Computed values

Formula	Space group	Method	Computed band gap Eg [eV]
cesium gold hydride Cs4AuH3	Pmmm	PBEsol+D3	1.64
In6 S2 Se2 Te5	C2/m	LDA	0.00
Ca2VInAl2S8	P-42m	GGA-PBEsol	0.20
Br1 O1 Sb1	P4/nmm	HSE12	2.65